Relaxed structures from a DFT study of these cases:
- bis(acetylacetonato)dioxomolybdenum adsorbed on bare Cu(111)
- the reaction MoO2(acac)2 → C10H13MoO6* + H* (by C-H scission; MoO2(acac)2 = bis(acetylacetonato)dioxomolybdenum) on bare Cu(111)
- the reaction MoO2(acac)2 → MoO2(acac)* + acac* (MoO2(acac)2 = bis(acetylacetonato)dioxomolybdenum) on bare Cu(111)
- the reaction MoO2(acac)2 → MoO(acac)2* + O* (MoO2(acac)2 = bis(acetylacetonato)dioxomolybdenum) on bare Cu(111)

They can include metastable forms and reference structures, such as a clean host or a free molecule. Learned potentials proposed many of the starting structures, and made any amorphous part.

A slab (C10Cu108H14MoO6), relaxed in r2SCAN+rVV10 with the first 54 atoms held:
139
Lattice="13.0813 0 0 -6.5407 11.3288 0 0 0 30" pbc="T T F"
Cu 2.907 0 6
Cu 7.267 0 6
Cu 11.628 0 6
Cu 0.727 1.259 6
Cu 5.087 1.259 6
Cu 9.448 1.259 6
Cu -1.454 2.518 6
Cu 2.907 2.518 6
Cu 7.267 2.518 6
Cu 0.727 3.776 6
Cu 5.087 3.776 6
Cu 9.448 3.776 6
Cu -1.454 5.035 6
Cu 2.907 5.035 6
Cu 7.267 5.035 6
Cu -3.634 6.294 6
Cu 0.727 6.294 6
Cu 5.087 6.294 6
Cu -1.454 7.552 6
Cu 2.907 7.552 6
Cu 7.267 7.552 6
Cu -3.634 8.811 6
Cu 0.727 8.811 6
Cu 5.087 8.811 6
Cu -5.814 10.07 6
Cu -1.454 10.07 6
Cu 2.907 10.07 6
Cu 1.454 0 8.056
Cu 5.814 0 8.056
Cu 10.174 0 8.056
Cu -0.727 1.259 8.056
Cu 3.634 1.259 8.056
Cu 7.994 1.259 8.056
Cu 1.454 2.518 8.056
Cu 5.814 2.518 8.056
Cu 10.174 2.518 8.056
Cu -0.727 3.776 8.056
Cu 3.634 3.776 8.056
Cu 7.994 3.776 8.056
Cu -2.907 5.035 8.056
Cu 1.454 5.035 8.056
Cu 5.814 5.035 8.056
Cu -0.727 6.294 8.056
Cu 3.634 6.294 8.056
Cu 7.994 6.294 8.056
Cu -2.907 7.552 8.056
Cu 1.454 7.552 8.056
Cu 5.814 7.552 8.056
Cu -5.087 8.811 8.056
Cu -0.727 8.811 8.056
Cu 3.634 8.811 8.056
Cu -2.907 10.07 8.056
Cu 1.454 10.07 8.056
Cu 5.814 10.07 8.056
Cu 8.726 0.003 10.104
Cu 2.187 1.252 10.082
Cu 6.539 1.251 10.091
Cu 10.9 1.27 10.115
Cu -0.011 2.526 10.102
Cu 4.364 2.512 10.096
Cu 8.726 2.519 10.115
Cu -2.181 3.778 10.121
Cu 2.188 3.773 10.084
Cu 6.533 3.768 10.087
Cu -0.01 5.04 10.111
Cu 4.361 5.029 10.096
Cu 8.718 5.037 10.1
Cu -2.18 6.293 10.113
Cu 2.185 6.287 10.091
Cu 6.533 6.291 10.069
Cu 4.368 7.549 10.095
Cu -4.357 7.568 10.089
Cu 0.007 7.554 10.088
Cu -2.2 8.811 10.127
Cu 2.181 8.802 10.084
Cu 6.54 8.83 10.092
Cu 0.005 10.063 10.09
Cu 4.366 10.079 10.115
Cu -2.177 11.321 10.093
Cu 6.538 11.321 10.14
Cu -4.369 10.053 10.158
Cu 2.944 0.031 12.117
Cu 9.374 1.241 12.148
Cu 0.781 1.29 12.097
Cu 5.093 1.262 12.138
Cu -1.386 2.534 12.141
Cu 2.927 2.531 12.137
Cu 7.231 2.514 12.134
Cu 0.779 3.797 12.116
Cu 5.08 3.771 12.139
Cu 9.377 3.776 12.146
Cu 2.917 5.037 12.136
Cu 7.236 5.027 12.112
Cu 0.755 6.305 12.136
Cu 5.07 6.272 12.139
Cu 9.42 6.3 12.098
Cu 2.899 7.539 12.13
Cu 7.219 7.511 12.061
Cu -1.411 7.564 12.122
Cu 0.733 8.81 12.136
Cu 5.056 8.776 12.133
Cu 2.875 10.03 12.115
Cu -1.431 10.083 12.125
Cu 0.711 11.32 12.137
Cu -1.415 5.102 12.171
Cu -5.829 10.11 12.24
Cu 5.065 11.283 12.16
Cu -3.578 8.793 12.28
O 10.931 1.237 13.68
O -2.227 3.95 13.694
O 7.21 10.13 14.241
Mo 7.678 8.43 14.289
O -3.654 8.492 14.318
H 7.995 3.92 14.831
H 3.201 7.851 14.842
C 10.922 1.347 14.966
C -2.121 3.831 14.974
O 7.841 6.54 15.213
O 5.781 8.192 15.202
H -1.029 5.588 15.387
H 3.523 10.8 15.401
H 5.275 10.818 15.445
C 6.985 5.641 15.528
H -2.768 5.789 15.48
C 5.084 7.168 15.52
C 10.934 2.588 15.613
C 5.616 5.884 15.64
C 10.926 0.066 15.722
C -1.951 5.104 15.73
C 7.539 4.275 15.764
C 3.633 7.427 15.757
H 4.959 5.065 15.896
H 3.087 6.524 16.024
H 6.776 3.564 16.072
H 8.334 4.322 16.511
H 3.522 8.179 16.541
H 10.983 2.581 16.693
H 10.894 0.212 16.8
H -1.903 4.953 16.807

A slab (C10Cu108H14MoO6, net moment 0.9 μB), relaxed in r2SCAN+rVV10 with the first 54 atoms held:
139
Lattice="13.0813 0 0 -6.5407 11.3288 0 0 0 30" pbc="T T F"
Cu 2.907 0 6
Cu 7.267 0 6
Cu 11.628 0 6
Cu 0.727 1.259 6
Cu 5.087 1.259 6
Cu 9.448 1.259 6
Cu -1.454 2.518 6
Cu 2.907 2.518 6
Cu 7.267 2.518 6
Cu 0.727 3.776 6
Cu 5.087 3.776 6
Cu 9.448 3.776 6
Cu -1.454 5.035 6
Cu 2.907 5.035 6
Cu 7.267 5.035 6
Cu -3.634 6.294 6
Cu 0.727 6.294 6
Cu 5.087 6.294 6
Cu -1.454 7.553 6
Cu 2.907 7.553 6
Cu 7.267 7.553 6
Cu -3.634 8.811 6
Cu 0.727 8.811 6
Cu 5.087 8.811 6
Cu -5.814 10.07 6
Cu -1.453 10.07 6
Cu 2.907 10.07 6
Cu 1.454 0 8.056
Cu 5.814 0 8.056
Cu 10.174 0 8.056
Cu -0.727 1.259 8.056
Cu 3.634 1.259 8.056
Cu 7.994 1.259 8.056
Cu 1.454 2.518 8.056
Cu 5.814 2.518 8.056
Cu 10.174 2.518 8.056
Cu -0.727 3.776 8.056
Cu 3.634 3.776 8.056
Cu 7.994 3.776 8.056
Cu -2.907 5.035 8.056
Cu 1.454 5.035 8.056
Cu 5.814 5.035 8.056
Cu -0.727 6.294 8.056
Cu 3.634 6.294 8.056
Cu 7.994 6.294 8.056
Cu -2.907 7.553 8.056
Cu 1.454 7.553 8.056
Cu 5.814 7.553 8.056
Cu -5.087 8.811 8.056
Cu -0.727 8.811 8.056
Cu 3.634 8.811 8.056
Cu -2.907 10.07 8.056
Cu 1.454 10.07 8.056
Cu 5.814 10.07 8.056
Cu 4.361 0.005 10.095
Cu 13.078 0 10.092
Cu 2.187 1.261 10.091
Cu 6.545 1.254 10.093
Cu 10.902 1.258 10.103
Cu 0.005 2.523 10.097
Cu 4.369 2.519 10.091
Cu 8.728 2.53 10.131
Cu 2.17 3.776 10.125
Cu 6.543 3.776 10.098
Cu 10.886 3.777 10.132
Cu 0.004 5.029 10.106
Cu 4.368 5.034 10.091
Cu 8.728 5.022 10.133
Cu -2.181 6.293 10.102
Cu 2.183 6.29 10.098
Cu 6.543 6.297 10.094
Cu 0 7.548 10.097
Cu 4.361 7.547 10.095
Cu 8.715 7.559 10.088
Cu -2.187 8.823 10.085
Cu 2.179 8.806 10.095
Cu 6.536 8.813 10.095
Cu -4.362 10.074 10.094
Cu -0.003 10.067 10.095
Cu 4.353 10.059 10.089
Cu 2.175 11.321 10.088
Cu 0.762 1.209 12.109
Cu 9.427 1.217 12.118
Cu 5.083 1.253 12.138
Cu 11.624 2.42 12.108
Cu 2.931 2.503 12.132
Cu 7.231 2.5 12.129
Cu 5.084 3.775 12.137
Cu 2.931 5.044 12.133
Cu 7.232 5.049 12.131
Cu -1.47 5.141 12.119
Cu 0.761 6.337 12.135
Cu 5.082 6.296 12.139
Cu 9.424 6.331 12.123
Cu -1.457 7.598 12.11
Cu 2.918 7.56 12.14
Cu 7.258 7.557 12.135
Cu -3.639 8.823 12.134
Cu 0.731 8.825 12.132
Cu 5.085 8.8 12.134
Cu -1.454 10.079 12.13
Cu 2.902 10.056 12.137
Cu 7.27 10.054 12.133
Cu -3.623 11.321 12.139
Cu 0.72 11.321 12.136
Cu 5.086 11.284 12.12
Cu 0.805 3.769 12.193
Cu 9.379 3.771 12.268
O -0.775 3.793 13.399
O 9.741 3.697 14.276
H -1.609 8.118 14.747
H 4.702 10.4 14.827
O 11.637 1.661 15.047
H 2.746 3.424 15.048
Mo -1.781 3.672 15.037
H 0.085 8.451 15.194
H 6.374 10.732 15.21
H 1.593 6.618 15.349
O -1.567 5.643 15.372
C 0.783 5.904 15.407
C -0.521 6.395 15.377
C -0.798 7.86 15.434
C 5.365 10.741 15.632
C 1.092 4.563 15.702
C 2.518 4.136 15.85
H 3.215 4.969 15.781
O 0.207 3.67 15.885
C 11.539 0.808 16.002
H -1.136 8.113 16.444
H 5.304 10.054 16.472
H 2.648 3.606 16.795
O 10.748 3.442 17.015
C 11.119 1.116 17.296
C 10.739 2.386 17.734
H 11.078 0.306 18.011
C 10.278 2.59 19.143
H 9.277 3.025 19.129
H 10.933 3.317 19.628
H 10.268 1.666 19.716

A slab (C10Cu108H14MoO6), relaxed in r2SCAN+rVV10 with the first 54 atoms held:
139
Lattice="13.0813 0 0 -6.5407 11.3288 0 0 0 30" pbc="T T F"
Cu 2.907 0 6
Cu 7.267 0 6
Cu 11.628 0 6
Cu 0.727 1.259 6
Cu 5.087 1.259 6
Cu 9.448 1.259 6
Cu -1.454 2.518 6
Cu 2.907 2.518 6
Cu 7.267 2.518 6
Cu 0.727 3.776 6
Cu 5.087 3.776 6
Cu 9.448 3.776 6
Cu -1.454 5.035 6
Cu 2.907 5.035 6
Cu 7.267 5.035 6
Cu -3.634 6.294 6
Cu 0.727 6.294 6
Cu 5.087 6.294 6
Cu -1.454 7.552 6
Cu 2.907 7.552 6
Cu 7.267 7.552 6
Cu -3.634 8.811 6
Cu 0.727 8.811 6
Cu 5.087 8.811 6
Cu -5.814 10.07 6
Cu -1.454 10.07 6
Cu 2.907 10.07 6
Cu 1.454 0 8.056
Cu 5.814 0 8.056
Cu 10.174 0 8.056
Cu -0.727 1.259 8.056
Cu 3.634 1.259 8.056
Cu 7.994 1.259 8.056
Cu 1.454 2.518 8.056
Cu 5.814 2.518 8.056
Cu 10.174 2.518 8.056
Cu -0.727 3.776 8.056
Cu 3.634 3.776 8.056
Cu 7.994 3.776 8.056
Cu -2.907 5.035 8.056
Cu 1.454 5.035 8.056
Cu 5.814 5.035 8.056
Cu -0.727 6.294 8.056
Cu 3.634 6.294 8.056
Cu 7.994 6.294 8.056
Cu -2.907 7.552 8.056
Cu 1.454 7.552 8.056
Cu 5.814 7.552 8.056
Cu -5.087 8.811 8.056
Cu -0.727 8.811 8.056
Cu 3.634 8.811 8.056
Cu -2.907 10.07 8.056
Cu 1.454 10.07 8.056
Cu 5.814 10.07 8.056
Cu 13.072 0.009 10.09
Cu 2.181 1.265 10.089
Cu 6.54 1.254 10.085
Cu 10.907 1.271 10.121
Cu -0.004 2.528 10.112
Cu 4.369 2.519 10.086
Cu 8.721 2.513 10.088
Cu -2.177 3.778 10.108
Cu 2.166 3.776 10.124
Cu 6.546 3.774 10.091
Cu -0.002 5.032 10.102
Cu 4.372 5.031 10.088
Cu 8.736 5.061 10.122
Cu -2.181 6.29 10.143
Cu 2.189 6.29 10.085
Cu 6.542 6.292 10.086
Cu 4.365 7.548 10.092
Cu -4.351 7.556 10.136
Cu -0.007 7.551 10.093
Cu -2.198 8.821 10.108
Cu 2.176 8.807 10.095
Cu 6.54 8.812 10.093
Cu -4.364 10.068 10.105
Cu -0.006 10.064 10.102
Cu 4.357 10.063 10.088
Cu -2.174 11.322 10.107
Cu 2.181 11.317 10.08
Cu 2.914 0.037 12.116
Cu 7.271 0.005 12.103
Cu 0.743 1.224 12.108
Cu 9.422 1.234 12.12
Cu 5.097 1.256 12.126
Cu 2.938 2.516 12.126
Cu 7.254 2.508 12.124
Cu 5.098 3.771 12.136
Cu 9.402 3.755 12.096
Cu 2.937 5.036 12.12
Cu 7.246 5.037 12.121
Cu 0.766 6.321 12.082
Cu 5.081 6.286 12.137
Cu 2.924 7.549 12.125
Cu 7.219 7.539 12.114
Cu -1.443 7.588 12.136
Cu 0.756 8.821 12.148
Cu 5.069 8.805 12.135
Cu 2.905 10.064 12.127
Cu 7.218 10.077 12.113
Cu 5.064 11.302 12.129
Cu 11.588 2.44 12.215
Cu 0.808 3.769 12.231
Cu -1.455 5.085 12.172
Cu -3.689 8.849 12.177
Cu -1.446 10.053 12.182
Cu 9.438 6.288 12.253
O -0.739 3.77 13.31
O -3.882 9.064 14.196
H 8.643 4.235 14.478
O -3.138 6.458 14.465
Mo -2.302 8.431 14.498
H 10.353 3.789 14.635
H 7.031 0.666 14.684
H 1.261 5.515 14.789
O -0.607 7.191 14.859
O -1.05 9.895 14.913
C 0.596 7.512 15.139
C 9.504 4.251 15.159
H 2.578 6.658 15.189
C 0.198 9.96 15.228
C 1.034 8.842 15.268
C 1.543 6.381 15.393
C 7.242 0.002 15.532
C -3.203 5.658 15.47
H 2.075 9.008 15.508
H 8.314 0.006 15.724
H 9.277 3.67 16.05
H 6.707 0.406 16.394
H 1.465 6.083 16.444
O -2.33 8.297 16.575
C -2.953 6.011 16.799
C -2.6 7.27 17.283
H 9.987 5.231 17.533
C -2.515 7.5 18.762
H -1.535 7.915 19.004
H -3.256 8.249 19.047
H -2.683 6.591 19.334

A slab (C10Cu108H14MoO6), relaxed in r2SCAN+rVV10 with the first 54 atoms held:
139
Lattice="13.0813 0 0 -6.5407 11.3288 0 0 0 30" pbc="T T F"
Cu 2.907 0 6
Cu 7.267 0 6
Cu 11.628 0 6
Cu 0.727 1.259 6
Cu 5.087 1.259 6
Cu 9.448 1.259 6
Cu -1.454 2.518 6
Cu 2.907 2.518 6
Cu 7.267 2.518 6
Cu 0.727 3.776 6
Cu 5.087 3.776 6
Cu 9.448 3.776 6
Cu -1.454 5.035 6
Cu 2.907 5.035 6
Cu 7.267 5.035 6
Cu -3.634 6.294 6
Cu 0.727 6.294 6
Cu 5.087 6.294 6
Cu -1.454 7.553 6
Cu 2.907 7.553 6
Cu 7.267 7.553 6
Cu -3.634 8.811 6
Cu 0.727 8.811 6
Cu 5.087 8.811 6
Cu -5.814 10.07 6
Cu -1.453 10.07 6
Cu 2.907 10.07 6
Cu 1.454 0 8.056
Cu 5.814 0 8.056
Cu 10.174 0 8.056
Cu -0.727 1.259 8.056
Cu 3.634 1.259 8.056
Cu 7.994 1.259 8.056
Cu 1.454 2.518 8.056
Cu 5.814 2.518 8.056
Cu 10.174 2.518 8.056
Cu -0.727 3.776 8.056
Cu 3.634 3.776 8.056
Cu 7.994 3.776 8.056
Cu -2.907 5.035 8.056
Cu 1.454 5.035 8.056
Cu 5.814 5.035 8.056
Cu -0.727 6.294 8.056
Cu 3.634 6.294 8.056
Cu 7.994 6.294 8.056
Cu -2.907 7.553 8.056
Cu 1.454 7.553 8.056
Cu 5.814 7.553 8.056
Cu -5.087 8.811 8.056
Cu -0.727 8.811 8.056
Cu 3.634 8.811 8.056
Cu -2.907 10.07 8.056
Cu 1.454 10.07 8.056
Cu 5.814 10.07 8.056
Cu 0.001 0.008 10.09
Cu 8.719 0.003 10.111
Cu 2.187 1.261 10.089
Cu 6.544 1.259 10.111
Cu 10.895 1.263 10.107
Cu -0.007 2.518 10.113
Cu 4.363 2.513 10.088
Cu 8.723 2.522 10.113
Cu -2.174 3.779 10.146
Cu 2.19 3.777 10.088
Cu 6.548 3.773 10.108
Cu -0.007 5.036 10.114
Cu 4.367 5.04 10.09
Cu 8.72 5.042 10.147
Cu -2.194 6.269 10.134
Cu 2.18 6.29 10.096
Cu 6.544 6.287 10.114
Cu -4.356 7.547 10.115
Cu 0.003 7.548 10.072
Cu 4.359 7.56 10.088
Cu -2.186 8.812 10.072
Cu 2.177 8.808 10.088
Cu 6.536 8.821 10.088
Cu -4.364 10.068 10.096
Cu -0.007 10.059 10.089
Cu 4.355 10.07 10.088
Cu -2.182 11.325 10.089
Cu 2.912 0.004 12.133
Cu 0.764 1.227 12.133
Cu 5.065 1.242 12.134
Cu 9.419 1.171 12.147
Cu 7.206 2.449 12.147
Cu 2.913 2.504 12.138
Cu 0.785 3.754 12.122
Cu 5.03 3.773 12.107
Cu 9.468 3.813 12.123
Cu 2.902 5.039 12.135
Cu 0.766 6.322 12.131
Cu 5.04 6.311 12.133
Cu -1.422 7.606 12.069
Cu 2.907 7.56 12.132
Cu 7.219 7.592 12.122
Cu 0.733 8.817 12.126
Cu 5.072 8.81 12.138
Cu -3.63 8.86 12.133
Cu 2.904 10.042 12.134
Cu -5.809 10.068 12.135
Cu -1.452 10.078 12.127
Cu 0.708 11.296 12.147
Cu 5.112 11.277 12.107
Cu -1.35 2.467 12.164
Cu -1.367 5.022 12.226
Cu 7.172 5.101 12.166
Cu 9.394 6.363 12.228
O 10.25 2.463 13.619
O 7.903 3.819 13.624
O -1.324 5.031 14.238
O -3.696 6.41 14.242
Mo -1.956 6.673 14.275
C 10.199 2.602 14.904
C 8.053 3.843 14.908
H 2.351 7.96 14.876
H -2.936 11.061 14.882
O -0.145 7.161 15.221
O -2.414 8.486 15.228
H 11.582 1.064 15.363
H -0.831 2.693 15.352
H 6.032 4.284 15.369
H 7.119 5.668 15.367
C 9.123 3.215 15.548
C 0.389 8.263 15.59
C -1.715 9.493 15.592
C 11.382 2.1 15.656
C 7.031 4.618 15.664
C -0.329 9.449 15.747
C 1.862 8.211 15.826
C -2.481 10.751 15.832
H 0.196 10.345 16.046
H 4.688 0.229 16.204
H 2.259 9.156 16.191
H 2.093 7.405 16.523
H -3.301 10.554 16.525
H 9.173 3.297 16.625
H 11.254 2.168 16.734
H 7.154 4.534 16.742

A slab (C10Cu108H14MoO6), relaxed in r2SCAN+rVV10 with the first 54 atoms held:
139
Lattice="13.0813 0 0 -6.5407 11.3288 0 0 0 30" pbc="T T F"
Cu 2.907 0 6
Cu 7.267 0 6
Cu 11.628 0 6
Cu 0.727 1.259 6
Cu 5.087 1.259 6
Cu 9.448 1.259 6
Cu -1.454 2.518 6
Cu 2.907 2.518 6
Cu 7.267 2.518 6
Cu 0.727 3.776 6
Cu 5.087 3.776 6
Cu 9.448 3.776 6
Cu -1.454 5.035 6
Cu 2.907 5.035 6
Cu 7.267 5.035 6
Cu -3.634 6.294 6
Cu 0.727 6.294 6
Cu 5.087 6.294 6
Cu -1.454 7.552 6
Cu 2.907 7.552 6
Cu 7.267 7.552 6
Cu -3.634 8.811 6
Cu 0.727 8.811 6
Cu 5.087 8.811 6
Cu -5.814 10.07 6
Cu -1.454 10.07 6
Cu 2.907 10.07 6
Cu 1.454 0 8.056
Cu 5.814 0 8.056
Cu 10.174 0 8.056
Cu -0.727 1.259 8.056
Cu 3.634 1.259 8.056
Cu 7.994 1.259 8.056
Cu 1.454 2.518 8.056
Cu 5.814 2.518 8.056
Cu 10.174 2.518 8.056
Cu -0.727 3.776 8.056
Cu 3.634 3.776 8.056
Cu 7.994 3.776 8.056
Cu -2.907 5.035 8.056
Cu 1.454 5.035 8.056
Cu 5.814 5.035 8.056
Cu -0.727 6.294 8.056
Cu 3.634 6.294 8.056
Cu 7.994 6.294 8.056
Cu -2.907 7.552 8.056
Cu 1.454 7.552 8.056
Cu 5.814 7.552 8.056
Cu -5.087 8.811 8.056
Cu -0.727 8.811 8.056
Cu 3.634 8.811 8.056
Cu -2.907 10.07 8.056
Cu 1.454 10.07 8.056
Cu 5.814 10.07 8.056
Cu 0.001 0.008 10.09
Cu 8.719 0.003 10.111
Cu 2.187 1.262 10.089
Cu 6.544 1.259 10.112
Cu 10.895 1.263 10.107
Cu -0.007 2.518 10.114
Cu 4.363 2.513 10.088
Cu 8.723 2.522 10.113
Cu -2.173 3.779 10.148
Cu 2.19 3.777 10.088
Cu 6.548 3.773 10.107
Cu -0.007 5.036 10.116
Cu 4.367 5.04 10.09
Cu 8.72 5.042 10.147
Cu -2.195 6.269 10.136
Cu 2.18 6.29 10.097
Cu 6.544 6.288 10.114
Cu -4.356 7.547 10.115
Cu 0.003 7.547 10.072
Cu 4.359 7.56 10.089
Cu -2.186 8.812 10.072
Cu 2.177 8.808 10.088
Cu 6.536 8.821 10.088
Cu -4.364 10.068 10.096
Cu -0.007 10.059 10.089
Cu 4.355 10.07 10.088
Cu -2.182 11.325 10.089
Cu 2.913 0.004 12.133
Cu 0.765 1.226 12.133
Cu 5.065 1.242 12.134
Cu 9.419 1.171 12.146
Cu 7.206 2.448 12.147
Cu 2.914 2.504 12.139
Cu 0.786 3.753 12.122
Cu 5.03 3.772 12.108
Cu 9.469 3.813 12.122
Cu 2.902 5.038 12.135
Cu 0.766 6.322 12.133
Cu 5.04 6.311 12.133
Cu -1.423 7.607 12.069
Cu 2.907 7.56 12.133
Cu 7.218 7.592 12.122
Cu 0.733 8.817 12.124
Cu 5.072 8.81 12.138
Cu -3.629 8.859 12.132
Cu 2.904 10.042 12.134
Cu -5.809 10.068 12.135
Cu -1.451 10.078 12.127
Cu 0.708 11.295 12.146
Cu 5.112 11.277 12.107
Cu -1.349 2.467 12.166
Cu -1.366 5.023 12.23
Cu 7.171 5.1 12.165
Cu 9.393 6.362 12.227
O 10.253 2.462 13.621
O 7.904 3.811 13.62
O -1.318 5.043 14.245
O 9.379 6.4 14.239
Mo -1.965 6.68 14.275
H 2.319 8.168 14.847
C 10.197 2.597 14.907
C 8.048 3.832 14.905
H -2.983 11.073 14.875
O -0.161 7.2 15.217
O -2.453 8.49 15.22
H 11.58 1.059 15.366
H -0.836 2.689 15.361
H 6.023 4.252 15.365
H 7.094 5.649 15.354
C 9.117 3.205 15.548
C 0.354 8.308 15.594
C -1.77 9.505 15.597
C 11.377 2.093 15.66
C 7.019 4.6 15.657
C 1.827 8.285 15.823
C -0.385 9.48 15.761
C -2.556 10.751 15.833
H 0.123 10.382 16.071
H 4.594 0.229 16.237
H 2.192 9.198 16.29
H 2.097 7.412 16.419
H -3.396 10.536 16.496
H 9.16 3.282 16.626
H 11.245 2.157 16.738
H 7.142 4.523 16.735
